Simulation summary

elemental silicon (Si), substitutional Se dopant, charge-neutral | PBEsol (remark: rough, as its electronic state depends on the k-points; the force constants are rough; sensitive to a small gap between the defect's levels) | force constant k of the Se–Si stretch (4 nearest Si atoms): 2.3 eV/Å²